DFT results

Crystal & Functional & Remark & Height of the Al atom above the sheet's outer atomic plane (charge +1) [Å] & Bader charge of the Al atom (charge +1) [e] & Net spin moment (charge 0) [μB] & Distance from the Al atom to its nearest neighbour, S (charge 0) [Å] & Height of the Al atom above the sheet's outer atomic plane (charge 0) [Å] & Bader charge of the Al atom (charge 0) [e] \\
\hline
an adatom of Al on free-standing monolayer SnS (puckered) & HSE06 hybrid DFT & such sites, shapes and spins missed their lab check & 1.42 & 0.85 & 1 & 2.39 & 1.54 & 0.63 \\